Calculated properties

formula & method & remark & formation energy relative to CH$_4$(g), H$_2$O(g) and H$_2$(g) [eV] \\
\hline
CHCHCHCHCHCHO adsorbed on Rh(100) & r²SCAN+rVV10//rev-vdW-DF2 & the same calculation in rev-vdW-DF2 missed its lab check & 4.98 \\
OCHC(C)CHO adsorbed on Ir(100) & r²SCAN+rVV10//rev-vdW-DF2 & the same calculation in rev-vdW-DF2 missed its lab check & 5.03 \\